Calculated properties

Bi segregated at the Σ5 (310)[001] symmetric tilt grain boundary in bcc Mo, one impurity atom per 0.78 nm²
functional: r2SCAN meta-GGA
remark: this method missed its lab check
min E_seg vs. substitutional solute in bulk Mo (E_seg < 0: segregation favored): -1.28 eV